Calculated properties

With ωB97M-V//ωB97X-D3(BJ), we obtain for the gas-phase dissociation MgCp(SiMe3)⁺ → MgCp⁺ + SiMe3 (remark: not checked against measurements) a dissociation energy (T = 0 K) of 1.68 eV.